Calculated properties

Within r2SCAN, Ca3MoO6 in P21/c is found to have a field gradient Vzz (Mo) of -2.52 ×10²¹ V/m², a field gradient's asymmetry (Mo) of 0.69, a quadrupole coupling size (Mo) of 1.34 MHz and a highest NQR line (Mo) of 0.373 MHz. Within r2SCAN, Zr6CuSb2 in P-62m is found to have a field gradient Vzz (Cu) of 0.35 ×10²¹ V/m², a field gradient's asymmetry (Cu) of 0.00, a quadrupole coupling size (Cu) of 1.87 MHz, a highest NQR line (Cu) of 0.934 MHz, a field gradient Vzz (Sb) of 3.05 ×10²¹ V/m² and a field gradient's asymmetry (Sb) of 0.00. Within r2SCAN, La4CoAg in C2/c is found to have a field gradient Vzz (Co) of -7.01 ×10²¹ V/m², a field gradient's asymmetry (Co) of 0.99, a quadrupole coupling size (Co) of 71.2 MHz, a highest NQR line (Co) of 13.6 MHz, a field gradient Vzz (Ag) of -2.90 ×10²¹ V/m² and a field gradient's asymmetry (Ag) of 0.79. Within r²SCAN+rVV10, Rb2SiTeSe2 in C2/m is found to have a field gradient Vzz (Si) of -3.12 ×10²¹ V/m², a field gradient's asymmetry (Si) of 0.65, a field gradient Vzz (Te) of 54.6 ×10²¹ V/m² and a field gradient's asymmetry (Te) of 0.04. BiZrNbO6 in P-31c was studied in r2SCAN, where its field gradient Vzz (O) equals 3.60 ×10²¹ V/m², its field gradient's asymmetry (O) equals 0.05, its quadrupole coupling size (O) equals 2.23 MHz and its highest NQR line (O) equals 0.668 MHz. Within r2SCAN, TaMn2FeC in P4/mmm is found to have a field gradient Vzz (Ta) of -2.17 ×10²¹ V/m², a field gradient's asymmetry (Ta) of 0.00, a quadrupole coupling size (Ta) of 167 MHz, a highest NQR line (Ta) of 35.7 MHz, a field gradient Vzz (Mn) of -2.82 ×10²¹ V/m² and a field gradient's asymmetry (Mn) of 0.02. Cu2TeS in R3m was studied in r2SCAN, where its field gradient Vzz (Te) equals -18.7 ×10²¹ V/m², its field gradient's asymmetry (Te) equals 0.00, its field gradient Vzz (S) equals -0.13 ×10²¹ V/m², its field gradient's asymmetry (S) equals 0.00, its quadrupole coupling size (S) equals 0.225 MHz and its highest NQR line (S) equals 0.112 MHz. L12 Pd3Au was studied in r2SCAN, where its field gradient Vzz (Pd) equals 2.78 ×10²¹ V/m², its field gradient's asymmetry (Pd) equals 0.00, its quadrupole coupling size (Pd) equals 44.4 MHz, its highest NQR line (Pd) equals 13.3 MHz and its field gradient Vzz (Au) equals 0.00 ×10²¹ V/m².